DFT results

- NpHCl5 (space group C2/c): DFT-HSE06 calculated minimum direct band gap 3.10 eV
- Na2CdBr4 (space group Cmmm): DFT-HSE06 calculated minimum direct band gap 4.38 eV, calculated fundamental gap including spin–orbit effects 4.27 eV, calculated Eg^dir (with SOC) 4.27 eV
- CsYS4 (space group P4/nbm): DFT-HSE06 calculated minimum direct band gap 2.24 eV, calculated fundamental gap including spin–orbit effects 2.01 eV
- C7H7ClO2S (space group P21/c): DFT-HSE06 calculated minimum direct band gap 4.81 eV, calculated fundamental gap including spin–orbit effects 4.81 eV
- C9H10Br2N2O3 (space group P-1): DFT-HSE06 calculated minimum direct band gap 4.22 eV, calculated fundamental gap including spin–orbit effects 4.21 eV
- olivine-type LiLuSiO4: DFT-HSE06 calculated minimum direct band gap 6.61 eV, calculated fundamental gap including spin–orbit effects 6.61 eV, calculated Eg^dir (with SOC) 6.61 eV
- C18H14N2O4Zn (space group C2/c): DFT-HSE06 calculated minimum direct band gap 4.70 eV, calculated fundamental gap including spin–orbit effects 4.70 eV
- LiMnNpO6 (space group P42nm): DFT-HSE06 calculated minimum direct band gap 2.63 eV, calculated fundamental gap including spin–orbit effects 2.19 eV
- GaPaV2O8 (space group Cmmm): DFT-r2SCAN calculated minimum direct band gap 0.87 eV, calculated fundamental gap including spin–orbit effects 0.85 eV
- Li3TbBi2S6 (space group C2/m): DFT-HSE06 (remark: 4f levels left out) calculated minimum direct band gap 2.90 eV
- ZrH2Cl6 (space group C2/c): DFT-HSE06 calculated minimum direct band gap 4.81 eV, calculated fundamental gap including spin–orbit effects 4.68 eV
- Fr3Ni2F7 (space group I4/mmm): DFT-HSE06 calculated minimum direct band gap 6.05 eV, calculated fundamental gap including spin–orbit effects 5.62 eV
- NiCr2PaO8 (space group I-4m2): DFT-HSE06 calculated minimum direct band gap 1.89 eV, calculated fundamental gap including spin–orbit effects 1.88 eV
- NaCa2InCl8 (space group P2/m): DFT-HSE06 calculated minimum direct band gap 4.84 eV, calculated fundamental gap including spin–orbit effects 4.77 eV
- BaMgS2 (space group P21/c): DFT-HSE06 calculated minimum direct band gap 3.33 eV, calculated fundamental gap including spin–orbit effects 3.24 eV
- Ba2NbMoN5 (space group Cmc21): DFT-HSE06 calculated minimum direct band gap 2.71 eV, calculated fundamental gap including spin–orbit effects 2.43 eV
- K3Ag2HP4O14 (space group P-1): DFT-HSE06 calculated minimum direct band gap 2.48 eV
- SiH (space group P-3m1): GW (G0W0 from r2SCAN) calculated minimum direct band gap 3.45 eV, quasiparticle weight at the valence band maximum 0.77, QP weight at the CBM 0.79
- BaPr2CoS5 (space group I4/mcm): DFT-r2SCAN (remark: 4f levels left out) calculated minimum direct band gap 1.29 eV
- AgAlSe2 (space group P42/m): DFT-HSE06 calculated minimum direct band gap 3.74 eV, calculated fundamental gap including spin–orbit effects 3.26 eV [experimental value: AgAlSe2 (chalcopyrite, I-42d): band gap 2.55 eV]
- Li2ZnAt4 (space group I-42m): r2SCAN+rVV10 calculated minimum direct band gap 2.82 eV, calculated fundamental gap including spin–orbit effects 1.94 eV, calculated Eg^dir (with SOC) 1.94 eV
- uranophane (CaU2Si2O10(OH)2·5H2O) (space group P21): DFT-r2SCAN calculated minimum direct band gap 2.37 eV, calculated fundamental gap including spin–orbit effects 2.06 eV
- USbS4 (space group C2/m): DFT-HSE06 calculated minimum direct band gap 1.62 eV
- C7H10N2O (space group Pca21): r2SCAN+rVV10 calculated minimum direct band gap 3.12 eV
- Ba2ScMoO6 (space group I4/mmm): r2SCAN+U calculated minimum direct band gap 0.76 eV
- V3Sb(PO4)4 (space group Pm): DFT-HSE06 calculated minimum direct band gap 2.93 eV, calculated fundamental gap including spin–orbit effects 2.81 eV
- La2Te3 (space group Pnma): DFT-HSE06 calculated minimum direct band gap 0.55 eV, calculated fundamental gap including spin–orbit effects 0.37 eV, calculated Eg^dir (with SOC) 0.37 eV [experimental value: La2Te3 (I-43d): band gap 1.4 eV]
- Cs3Rb(O2)4 (space group I-42m): DFT-HSE06 calculated minimum direct band gap 2.48 eV
- Ba3CoSn2O9 (space group P-3m1): DFT-HSE06 calculated minimum direct band gap 1.62 eV, calculated fundamental gap including spin–orbit effects 1.58 eV
- C6H6N2O (space group P21/c): DFT-HSE06 calculated minimum direct band gap 4.85 eV, calculated fundamental gap including spin–orbit effects 4.72 eV
- Rb3Ba2US6 (space group C2/m): r2SCAN+rVV10 calculated minimum direct band gap 1.42 eV, calculated fundamental gap including spin–orbit effects 1.20 eV
- RbLi2BiI6 (space group R-3): DFT-HSE06 calculated minimum direct band gap 3.82 eV, calculated fundamental gap including spin–orbit effects 2.55 eV, calculated Eg^dir (with SOC) 2.64 eV